With r2SCAN, we obtain for an O atom (bonded to 1 In and 3 Zn; 2.77 Å from the defect) at an O vacancy holding one H (charge +1; as H on metal; the missing O was bonded to 2 In and 2 Zn; nearest metals Zn at 2.0 Å, Zn at 2.1 Å, In at 2.1 Å, In at 2.4 Å and Zn at 3.4 Å) in amorphous InZnO_x (In/Zn = 1/2) (remark: such values missed their lab check; a learned potential made the glass) a quadrupole coupling C_Q of ¹⁷O of -2.09 MHz and a field-gradient asymmetry η of 0.62.
With r2SCAN ΔSCF on r2SCAN+rVV10 geometries, we obtain for a C atom (in C9H9O3Ru; bonded to 2 H, C and Ru) of the adsorbed product of the step Ru(dmbd)(CO)3 → C9H9O3Ru* + H* (Ru(dmbd)(CO)3 dissociates at a C-H bond of one of the diene's methyls; dmbd = 2,3-dimethylbutadiene) on clean Ru(0001) (at a coverage of 0.99/nm²) (remark: its lab check passed, but had no case like this; the product may have lower forms) a core-level C 1s binding energy (from the Fermi level, calibrated to one measured line) of 284.27 eV.
Calculations on manganese at the indium position (MnIn) in bixbyite indium(III) oxide (charge +1, spin 3/2, on the In site with 6 O at a mean 2.18 Å, about S6 symmetry, nucleus: O with 1 Mn at 1.96 Å and 3 In at 2.21 to 2.28 Å, 1.96 Å from the atom with the most spin, mean of 6 alike) with PBEsol on HSE06 geometries yield an isotropic ¹⁷O hyperfine coupling a of -0.67 MHz, an axial ¹⁷O hyperfine coupling b (A∥ = a + 2b) of 2.54 MHz, a quadrupole coupling eQVzz/h of ¹⁷O of -3.42 MHz and a net spin on the atom (in its Voronoi cell) of 0.006 electrons.
Calculations on Zn_Al near the a-Al₂O₃/a-InGaZn₄O₇ interface (4-coordinated site (all O) in amorphous Al₂O₃, 5.2 Å away from interface 1) with r2SCAN (remark: one site in one model; shallow levels aren't counted) yield a stable charge with the Fermi level at the VBM of amorphous InGaZn4O7 of 0.00 e and a stable charge with the Fermi level at the CBM of amorphous InGaZn4O7 of -1 e.
Calculations on a regular Si-Si bond near the interface of SiO2 on Si0.75Ge0.25(001) strained to Si (1.6 Å into the Si0.75Ge0.25 from interface 1, total charge +1, reaction: Si-H-Si → Si-Si + H on a nearby anion) with r2SCAN + transition-state theory with a kT/h prefactor (remark: one path at one site in one model; not checked against measurements) yield a log10 of the zero-point-corrected forward rate per second (at 125 °C) of -3.9 and a log10 of the zero-point-corrected forward rate per second (at 400 °C) of 3.2.
With PBEsol + dilute-defect thermodynamics with r2SCAN vibrations, we obtain for a ruthenium-on-silicon antisite (RuSi) in orthorhombic Ru₂Si (Pnma) (remark: not checked against measurements) a log10 of the equilibrium concentration per lattice site at 400 °C (stoichiometric crystal) of -7.3, a log10 of the equilibrium concentration per lattice site at 400 °C (0.2 at.% excess Ru) of -2.7 and a log10 of the equilibrium concentration per lattice site at 400 °C (0.2 at.% excess Si) of -12.0.
Calculations on NO adsorbed on the (110) facet of Al₃Ti with Al as the terminating layer with r2SCAN+rVV10//rev-vdW-DF2 (remark: the same calculation in rev-vdW-DF2 missed its lab check) yield an adsorption energy (negative if bound) of -3.02 eV and a formation energy (against NH3(g), H2O(g) and H2(g)) of 1.44 eV.
With LAK ΔSCF on r2SCAN geometries, we obtain for an O atom (of a hydroxyl; neighbours Zn at 2.09 Å (which has 4 O), In at 2.18 Å (5 O), In at 2.23 Å (5 O); H at 1.027 Å; 1.03 Å from the defect) at interstitial H (charge +1; as a hydroxyl; nearest metals In at 2.4 Å, In at 2.6 Å, Zn at 2.8 Å, Zn at 2.8 Å and Ga at 2.8 Å) in a-InGaZnO₄ (cooling rate 270 K/ps) (remark: a learned potential made the glass; without the cell's charged background, about 0.2 eV higher per unit of positive charge) a core-level O 1s binding-energy shift (relative to its element's mean in the defect-free film) of 1.37 eV.
Calculations on the Cl-loss channel forming MoBr₃⁻ in DEA to gaseous MoClBr₃ with CCSD(T)//ωB97X-D3(BJ) (remark: not checked against measurements; a large triples correction) yield a thermochemical threshold energy at 0 K of 0.67 eV.
Calculations on a Zn atom (neighbours O at 1.95, 1.98, 2.01 and 2.06 Å; H at 1.88 Å; nearest metal Zn at 2.87 Å; 1.88 Å from the defect) at interstitial H (charge 0; as H on metal; nearest metals Zn at 1.8 Å, Zn at 1.9 Å, Zn at 2.6 Å, Ga at 2.6 Å and Zn at 3.0 Å) in amorphous indium gallium zinc oxide with an atomic ratio of In:Ga:Zn = 2:1:3 with r2SCAN (remark: a learned potential made the glass; the structure isn't a minimum in HSE06; this form is never the stable one in HSE06) yield a net s spin on the atom (in its PAW sphere) of -0.008 electrons, a net p spin on the atom (in its PAW sphere) of 0.003 electrons and a net d spin on the atom (in its PAW sphere) of 0.042 electrons.
Calculations on an O atom (bonded to 1 In and 3 Zn; 3.89 Å from the defect) at interstitial H (charge -1; as a hydroxyl; nearest metals Zn at 2.2 Å, Zn at 2.4 Å, Zn at 2.4 Å, In at 2.6 Å and Zn at 2.7 Å) in amorphous In-Zn oxide (In:Zn = 1:3) with r2SCAN (remark: not checked against measurements; a learned potential made the glass; it may ionize in a larger cell; metals trap two of the electrons, and in HSE06 such forms are almost never as stable as charge +1; includes a lasting rearrangement of the glass; without the cell's charged background, about 0.2 eV higher per unit of positive charge; with the core hole its sign may differ) yield an initial-state O 1s binding-energy shift (relative to its element's mean in the defect-free film) of -0.30 eV and an initial-state O 1s binding-energy shift (relative to the same atom without the defect) of 0.05 eV.
Calculations on TiF₂* ⟶ TiF* + F* at the Al-terminated (110) facet of γ-phase TiAl with optB88-vdW//rev-vdW-DF2 (remark: the same calculation in rev-vdW-DF2 missed its lab check) yield an activation barrier from the adsorbed reactant of 1.13 eV.
Calculations on the aqueous cleavage of the P-O bond of [PH(O)2-OCH2CH3]⁻ by acid hydrolysis with H3O⁺ (direct mechanism with no adduct intermediate, 3 additional explicit waters, etchant concentration 1 mol/L) with ωB97M-V/SMD//B3LYP-D4 (remark: this method missed its lab check) yield an electronic energy of the reactant complex relative to the separated reactants of -67.8 kJ/mol, an electronic energy of the transition state relative to the separated reactants (P-O forms, P-O breaks and 2 H transfers) of 35.1 kJ/mol and an electronic energy of the product complex relative to the separated reactants of -75.6 kJ/mol.
With r2SCAN+rVV10, we obtain for a vacancy of Pb paired with a vacancy of O at the 180° domain wall on (100) in tetragonal PbTiO3 (with a and b clamped to SrTiO3, charge 0, defect at (0, 0, 0) and (-0.5, 0, -0.5) of the non-polar parent's cell, one defect per 65 Å² of wall) (remark: not checked against measurements) a binding energy to the wall (positive if they attract) of 0.265 eV and a size of its energy difference between the two domains of 0.426 eV.
Calculations on the reaction [C2H3O2]* + Zr(NMe2)4 → NMe2* + [C2H3O2]Zr(NMe2)3* (Zr(NMe2)4 = tetrakis(dimethylamido)zirconium) at a full inhibitor layer of acetic acid (bound by AcOH → C2H3O2* + ½ H2; 5.6 per nm²) on pristine TiN(100) (in-plane cell area 1.78 nm²) with optB88-vdW//r2SCAN+rVV10 (remark: not checked against measurements; a higher saddle may lie on the way; an unconfirmed saddle; its electronic state is in doubt) yield an activation barrier (from the adsorbed state) of 2.16 eV.
With ωB97M-V/C-PCM//B3LYP-D4, we obtain for Al-Sb bond breaking by OH⁻(aq) in AlSb modeled as an Al(OH)₂(H₂O)-SbH₂ cluster (1 M etchant, +3 explicit H2O, hydrolytic cleavage) (remark: this method missed its lab check; the change with temperature is unreliable; the metal has fewer neighbors than in many solids, so may react far more easily than its film; the metal may hold too few waters; ωB97M-V's barriers on metals are below measured ones) a log10 of the Eyring rate per bond in s⁻¹ (80 °C, 1 mol/L of etchant) of 11.1.
Calculations on the dissociation of adsorbed CH₃CH₂CH₂ into adsorbed CH₃CH₂CH and H on Ir(111) with rev-vdW-DF2 yield a C-H distance in the transition state (breaking bond) of 1.48 Å, a magnitude of the transition state's imaginary frequency (rigid slab) of 636 cm-1, a net Bader charge on the adsorbate in the transition state of -0.05 e and a zero-point correction to the forward barrier of -0.11 eV.
With r2SCAN, we obtain for Heusler LiAg2In (Fm-3m) (r2SCAN structure) a product ρλ of resistivity and mean free path (constant mean free path) of 9.52 ×10⁻¹⁶ Ω m².
Calculations on interstitial V in diamond cubic Si (Fd-3m) (charge +2, 3 unpaired electrons, no free-carrier scattering, 1e20 defects/cm³) with PBEsol (partly with r2SCAN force constants) + T-matrix and Boltzmann transport (remark: the same calculation in r2SCAN missed its lab check on dopants that give free carriers; leaves out scattering by the defect's spin or reorientation) yield a mean phonon-defect scattering rate (1 THz) of 0.13 ns⁻¹, a mean phonon-defect scattering rate (1.5 THz) of 0.72 ns⁻¹, a mean phonon-defect scattering rate (2 THz) of 2.5 ns⁻¹, a mean phonon-defect scattering rate (3 THz) of 18 ns⁻¹, a mean phonon-defect scattering rate (4 THz) of 75 ns⁻¹ and a mean phonon-defect scattering rate (6 THz) of 120 ns⁻¹.
Calculations on Si on Hf's site next to Sn on Hf's site in monoclinic HfO2 (P21/c) (charge -2) with r2SCAN yield a Bader charge of O (one atom 1.3 Å from the defect's centre) of -1.49 e, a Bader charge of O (one atom 1.4 Å from the defect's centre) of -1.50 e, a Bader charge of O (one atom 2.4 Å from the defect's centre) of -1.50 e, a Bader charge of O (one atom 2.7 Å from the defect's centre) of -1.30 e, a Bader charge of O (one atom 2.8 Å from the defect's centre) of -1.33 e and a Bader charge of O (one atom 3.0 Å from the defect's centre, the lower in value of 2 sorts there) of -1.52 e.
Calculations on orthorhombic RhYB₄ (Pbam) (r²SCAN meta-GGA geometry, axes labelled b, a, c from longest to shortest) with PBEsol + Boltzmann transport with a constant relaxation time (remark: the same calculation in r2SCAN missed its lab check on Hall coefficients for a constant mean free path; the mean Hall coefficient's sign depends on the scattering that is assumed) yield an ordinary weak-field Hall coefficient at 295 K (negative if electron-like) (field along a) of 2.48 ×10⁻¹⁰ m³/C, an ordinary weak-field Hall coefficient at 295 K (negative if electron-like) (field along b) of 5.30 ×10⁻¹⁰ m³/C, an ordinary weak-field Hall coefficient at 295 K (negative if electron-like) (field along c) of -5.27 ×10⁻¹⁰ m³/C and an ordinary weak-field Hall coefficient at 295 K (negative if electron-like) (averaged over directions) of 0.841 ×10⁻¹⁰ m³/C.
With PBE0-D3(BJ), we obtain for gaseous [Lu(OMe)3]2 a dipole moment of 0.01 D, a HOMO energy of -7.09 eV, a calculated HOMO-LUMO gap of 6.17 eV, a zero-point energy of 648.3 kJ/mol, a standard entropy at 298 K of 759 J/(mol K) and a harmonic wavenumber of the strongest infrared band of 1211 cm-1.
Calculations on an isolated neutral He–Pd atom pair (classical trajectories on the repulsive branch of the lowest potential curve found, at the stated c.m. energy) with scalar-relativistic PBE0 (remark: not checked against measurements) yield a momentum-transfer cross section (at 100 eV) of 1.50 Å², a momentum-transfer cross section (at 300 eV) of 0.788 Å², a momentum-transfer cross section (at 1000 eV) of 0.336 Å² and a momentum-transfer cross section (at 3000 eV) of 0.121 Å².
Calculations on AlH₃Br* → AlH₂Br* + H* on the Al-terminated Al₃Ta(110) surface with rev-vdW-DF2 yield a Al-H distance in the transition state (breaking bond) of 3.12 Å, a magnitude of the transition state's imaginary frequency (rigid slab) of 304 cm-1, a net Bader charge on the adsorbate in the transition state of -1.63 e and a zero-point correction to the forward barrier of -0.03 eV.
Calculations on the aqueous cleavage of the Si-O bond of SiF2-O in the ring SiF2O(SiH2O)3 (a cluster model of SiO2) by water (helped by H3PO4) (3 extra explicit H2O, [etchant] = 1 M, associative pathway) with PBE0-D3(BJ)/SMD//B3LYP-D4 (remark: this method missed its lab check; the change with temperature is unreliable) yield a log10 of the Eyring rate per bond in s⁻¹ (80 °C, 1 mol/L of etchant) of 3.4 and a log10 of the Eyring rate per bond in s⁻¹ (160 °C, 1 mol/L of etchant) of 3.2.
With one-shot HSE06 on r2SCAN+rVV10 orbitals and geometries, we obtain for a free-standing (110) film of 10 cation layers cut from zinc blende (F-43m) AlN (2×2 slab with HF adsorbed on both sides, 3 per 54 Å² on each, indexed to a 4.4 × 4.4 × 4.4 Å cell) (remark: not checked against measurements) a surface energy (mean of both faces, relative to the crystal and free HF at 0 K) of -0.40 J/m², an energy relative to the bulk wurtzite (P63mc) phase and free HF at 0 K of -15.7 meV per cation, an energy of the crystal that it was cut from relative to the bulk wurtzite (P63mc) phase of 51.4 meV per cation and an energy change from the bare film (per HF taken up, negative if favorable) of -3.203 eV.
With RPBE, we obtain for hexagonal Pt₅Ca (P6/mmm) (remark: not checked against measurements) a Fermi surface area summed over both spins of 25.8 Å⁻², a mean Fermi velocity of 5.65 ×10⁵ m/s and a density of states at the Fermi level of 0.586 states/(eV atom).
Calculations on the dissociation of adsorbed CH₃CH₂CH₂ into adsorbed CH₃CH₂CH and H on Mo(110) with harmonic transition-state theory on RPBE//rev-vdW-DF2 yield a log10 of the forward rate constant in s⁻¹ (200 °C) of 7.4, a log10 of the forward rate constant in s⁻¹ (300 °C) of 8.4, a log10 of the forward rate constant in s⁻¹ (400 °C) of 9.1 and a log10 of the backward rate constant in s⁻¹ (300 °C, per site at unit coverages) of 4.4.
Calculations on gaseous Co(SiH3)(CO)3 (name: tricarbonyl(silyl)cobalt) with ωB97M-V without VV10//ωB97X-D3(BJ) (remark: not checked against measurements) yield a mean static electronic polarizability of 15.7 Å³.
Calculations on gaseous AlOCl2⁻ (singlet, anion of: dichlorooxoaluminium) with ωB97X-D3(BJ) yield a Hirshfeld charge on the Al atom of 0.40 e, a Hirshfeld charge on the O atom of -0.74 e and a Hirshfeld charge on each Cl atom of -0.33 e.
Calculations on Si–N bond cleavage by aqueous H₂F₃⁻ in the silicon nitride cluster model SiF₃-NHSiH₃ (3 extra explicit H2O, [etchant] = 1 M, associative pathway) with ωB97M-V/SMD//B3LYP-D4 (remark: this method missed its lab check) yield a Gibbs energy of the reactant complex relative to the separated reactants (25 °C) of 20.5 kJ/mol, a Gibbs energy of the first transition state relative to the separated reactants (Si-F forms and H transfer, 25 °C) of 27.8 kJ/mol, a Gibbs energy of the first intermediate relative to the separated reactants (adduct, 25 °C) of -21.1 kJ/mol, a Gibbs energy of the second transition state relative to the separated reactants (H transfer, 25 °C) of -1.8 kJ/mol, a Gibbs energy of the second intermediate relative to the separated reactants (adduct, 25 °C) of -24.8 kJ/mol and a Gibbs energy of the third transition state relative to the separated reactants (Si-O forms, 25 °C) of -14.1 kJ/mol.
Calculations on SiFI₃* dissociation to SiI₃* + F* on Si-terminated RhSi(011), a MnP-type structure indexed with b < a < c with RPBE//rev-vdW-DF2 (remark: the path may rise further; only an estimate, as no saddle converged; a reactant or product has no intact minimum; further bonds break past the saddle) yield an energy of the transition state relative to the gas-phase reactant of 0.79 eV.